Calculated properties

At the HSE06-D3(BJ)//r2SCAN+rVV10 level, the reaction Al(NMe2)3* → Al vacancy + Al(NMe2)3(g) at a top Al atom (originally bonded to 6 F) on α-AlF3(01-12) at its sixfold site (1.92 nm² cell) (remark: not checked against measurements) shows a desorption energy of the etch product of 4.82 eV. According to RPBE//r2SCAN+rVV10, the reaction Hf(acnac)3* + F* → Hf vacancy + HfF(acnac)3(g) (acnac = 4-iminopent-2-en-2-olate) at a top Hf atom (originally bonded to 6 F; already out on the surface, 6.3 Å from its lattice site) on fluorinated m-HfO2(-111), F areal density 18.3 × 10¹⁴ cm⁻² (rebuilt surface geometry, in-plane cell area 1.31 nm²) (remark: not checked against measurements; crowded by its periodic images; includes a rearrangement of the surface; the surface has many rebuilt forms, and lower ones may exist; the surface is metastable, as it has a lower form) has a desorption energy of the etch product of -0.40 eV. According to RPBE//r2SCAN+rVV10, the reaction Ga(Me2amd)* + 2 F* → Ga vacancy + GaF2(Me2amd)(g) (Me2amd = N,N'-dimethylacetamidinate) at a top Ga atom (originally bonded to 6 F) on sixfold-coordinated site on GaF3(01-12) (lateral cell area of 2.01 nm²) (remark: not checked against measurements) has a desorption energy of the etch product of 1.84 eV. At the r2SCAN+rVV10 level, the reaction Al(acnac)3* → Al vacancy + Al(acnac)3(g) (acnac = 4-iminopent-2-en-2-olate) at a top Al atom (originally bonded to 3 O and 3 F) on surface-fluorinated α-Al2O3(0001), 15.3 F nm⁻² (lateral cell area of 1.37 nm²) (remark: not checked against measurements; a state may be metastable) shows a desorption energy of the etch product of 1.85 eV. At the r2SCAN+rVV10 level, the reaction Pb(NH3)* + 2 F* → Pb vacancy + PbF2(NH3)(g) at a top Pb atom (originally bonded to 7 F) on PbF2(111) in the β phase (lateral cell area of 1.35 nm²) (remark: not checked against measurements; the vacancy's form may be peculiar to r2SCAN+rVV10) shows a desorption energy of the etch product of 2.42 eV. At the ωB97M-V//r2SCAN+rVV10 level, the reaction Hf(OiPr)4* → Hf vacancy + Hf(OiPr)4(g) at a top Hf atom (originally bonded to 6 F) on (100) facet of HfF4 (lateral cell area of 1.52 nm²) (remark: not checked against measurements; a state may be metastable) shows a desorption energy of the etch product of 4.45 eV. According to RPBE//r2SCAN+rVV10, the reaction Zr(NH2)2* + 2 F* → ZrF2(NH2)2(g) at the added Zr atom (originally bonded to 6 F) on (100) surface of β-ZrF4 with one ZrF4 unit added (lateral cell area of 1.54 nm²) (remark: not checked against measurements; a state may be metastable) has a desorption energy of the etch product of 0.59 eV. At the r2SCAN+rVV10 level, the reaction SnH2* + 2 F* → Sn vacancy + SnH2F2(g) at a top Sn atom (originally bonded to 6 F) on (001) facet of SnF4 (lateral cell area of 1.65 nm²) (remark: not checked against measurements; a state may be metastable) shows a desorption energy of the etch product of 4.35 eV.